DFT results

Task: estimate the DFT (PBEsol) result for silicon on the ruthenium site in orthorhombic RuB2 (site fraction 1/8).
Answer: energy of substitution 2.76 eV

Task: estimate the DFT (PBEsol) result for the (010) face of Be2HgZnSe4 (Cm, No. 8) (film thickness 3.9 Å).
Answer: ionization potential 6.06 eV

Task: estimate the DFT (PBEsol) result for CsRbAuP (P21/m, No. 11).
Answer: computed largest spacing between adjacent energy levels near the Fermi level 0.667 eV and computed energy gap between occupied and unoccupied states 0.667 eV

Task: estimate the DFT (PBEsol) result for a neutral magnesium interstitial in Mg4CuGa (C2/c, No. 15) (supercell of 24 atoms).
Answer: N(E) within ~0.4 eV of E_F 0.358 states/eV per atom

Q: What does HSE06 hybrid DFT give for the (100) face of RhAu3Cu4 (C2/m, No. 12) (film thickness 4.0 Å)?
A: The computed band-gap energy is 0.00 eV.

Task: estimate the r2SCAN meta-GGA result for MgZn5STe4Se (Pm, No. 6).
Answer: conduction-band effective mass 0.16 m0

Task: estimate the r2SCAN meta-GGA result for lutetium on the magnesium site in cubic Mg2Ge (site fraction 1/32).
Answer: energy of substitution -0.13 eV

Task: estimate the ωB97X result for germanium on the carbon site (3-fold site) in CsC2N5 (C2/c, No. 15) (6.25% Ge substitution).
Answer: computed largest spacing between adjacent energy levels near the Fermi level 8.338 eV and computed energy gap between occupied and unoccupied states 8.338 eV

Task: estimate the r2SCAN meta-GGA result for zinc on the titanium site in TiAl2 (I41/amd, No. 141) (site fraction 1/8).
Answer: energy of substitution 1.82 eV

Q: What does SevenNet-0 (machine-learned potential) give for zinc on the calcium site in Li2CaMgCl6 (R3, No. 146) (site fraction 1/4)?
A: The energy of substitution is 4.17 eV.

Q: What does optB88-vdW give for the (10-10) surface of Mg4IrRh3 (R-3m) (6.3 Å film)?
A: The N(E) within ~0.2 eV of E_F is 0.858 states/eV per atom.

Task: estimate the r2SCAN meta-GGA result for Hf substituting for Zr in Zr2FePt9 (P4/mmm) (1 in 4) (remark: not the ground state).
Answer: N(E) within ~0.4 eV of E_F 0.478 states/eV per atom, spin polarization near the Fermi level -25.36 %, M_tot per cell 10.25 Bohr magnetons and largest local magnetic moment (spin contribution) 3.709 Bohr magnetons

Q: What does r2SCAN meta-GGA give for germanium on the arsenic site (site 2 of 3) in La2MnCo3As4 (P-4m2, No. 115) (site fraction 1/16) (remark: not the ground state; doubtful: the cells may differ in a second way, such as a distortion that only some of them made, so their differences needn't come from the stated change)?
A: The energy of substitution is 0.31 eV.

Q: What does r2SCAN meta-GGA give for the (100) face of CaRuBN (P4/nmm, No. 129) (film thickness 3.6 Å)?
A: The surface energy is 1.76 J/m^2.

Task: estimate the DFT (PBEsol) result for Ag8Ga2Sb (C2/m).
Answer: volume per atom 17.2 Å³/atom

Q: What does MS-PBEl give for a neutral H interstitial in Hf2Ir5Pt (Pbam) (32-atom cell, from the pure elements) (remark: doubtful: it includes the strain energy of another functional's geometry)?
A: The E_f is 0.28 eV.

Q: What does HSE06 hybrid DFT give for a neutral Sn vacancy (next to 2 S and 4 Te) in HfSnS2Te2 (Cm) (36-atom cell) (remark: doubtful: the average over energy may be far from the value at the Fermi level itself, and can even change the other way)?
A: The N(E) within ~0.4 eV of E_F is 0.126 states/eV per atom.

Q: What does EV93 give for the (110) face of Y2ZnIn (P4/mmm, No. 123) (film thickness 10.1 Å)?
A: The work function φ is 3.25 eV.

Q: What does MACE-MPA-0 (machine-learned potential) give for the (11-20) face of CsEuS2 (R-3m, No. 166) (film thickness 4.1 Å)?
A: The surface energy is 0.42 J/m^2.

Task: estimate the DFT (PBEsol) result for a neutral calcium-on-palladium antisite in CaPdGa2Ge (I4mm, No. 107) (supercell of 25 atoms).
Answer: N(E) within ~0.4 eV of E_F 0.315 states/eV per atom

Q: What does HSE06 hybrid DFT give for a (110) film of MgZrAg (about 12 Å thick, orientation given in the ordered crystal's axes, with copper in place of the outermost silver) (remark: doubtful)?
A: The work function φ is 3.92 eV.

Task: estimate the BEEF-vdW result for the (010) face of CdZnS2 (Pmc21, No. 26) (film thickness 20.6 Å).
Answer: EA 4.39 eV

Q: What does DFT (PBEsol) give for the (11-20) face of NiAs-type IrSb (film thickness 12.0 Å)?
A: The N(E) within ~0.2 eV of E_F is 0.434 states/eV per atom.

Task: estimate the r²SCAN+rVV10 result for Mg2Rh2Al (P4/mbm, No. 127).
Answer: N(E) within ~0.4 eV of E_F 0.258 states/eV per atom

Experimentally, bulk CdTe (zinc blende, F-43m) has a band gap of 1.5 eV.
Task: estimate the HISS+SOC result for the (010) face of CdTe (Pbca, No. 61) (film thickness 9.2 Å).
Answer: computed E_g (direct) 2.432 eV

Task: estimate the DFT (PBEsol) result for tin on the aluminum site in Zr5AlSb3 (P63/mcm, No. 193) (site fraction 1/4).
Answer: energy of substitution 0.11 eV

Task: estimate the r²SCAN+D3(BJ)-ATM result for platinum on the zinc site in cubic ZnS (site fraction 1/16).
Answer: energy of substitution 3.45 eV

Task: estimate the r2SCAN meta-GGA result for the (110) face of LiNbFeSn (F-43m, No. 216) (film thickness 8.6 Å).
Answer: mean nearest-neighbor separation 2.610 Å, film thickness measured between the outermost atomic centers 9.253 Å and smallest interatomic separation 2.471 Å

Q: What does WC give for ZrPbO4 (I41/a)?
A: The computed E_g (direct) is 1.746 eV.

Task: estimate the optB88-vdW result for a neutral vacancy on the gold sublattice in FeRh4AuGa2 (P4/mmm, No. 123) (supercell of 32 atoms).
Answer: N(E) within ~0.4 eV of E_F 0.824 states/eV per atom, spin polarization near the Fermi level 4.28 %, M_tot per cell 15.93 Bohr magnetons and largest local magnetic moment (spin contribution) 2.993 Bohr magnetons

Task: estimate the DFT-LDA result for a neutral magnesium-on-zinc antisite in MgZn2Te3 (I-4m2, No. 119) (supercell of 30 atoms).
Answer: computed largest spacing between adjacent energy levels near the Fermi level 1.448 eV and computed energy gap between occupied and unoccupied states 1.448 eV

Q: What does vdW-DF2 give for the (100) face of La2PdO2 (I4/mmm, No. 139) (film thickness 7.9 Å)?
A: The EA is 2.76 eV.